The band of the bend of CH bonded to two C and Ru (the 2nd highest in wavenumber of 6 such; one mode per cell) at the reacting site after the step Si-H* + RuCp2 → Si-Ru(C5H5)* + CpH on H–Si(100)(2×1) with one Si–H bond per dimer atom (simulation cell of 1.2 nm²) was studied in PBEsol (remark: not checked against measurements; the product may have lower forms), where its out-of-plane IR intensity per cell equals 0.0 km/mol.